DFT results

We ran HSE06 hybrid DFT on orthorhombic HfTaPt4 in #65 (remark: doubtful: the cell and its end members may not have kept one structure) and found that its enthalpy of mixing ΔH_mix from the I4/mmm end members HfPt2 and TaPt2 is -18.43 meV atom⁻¹.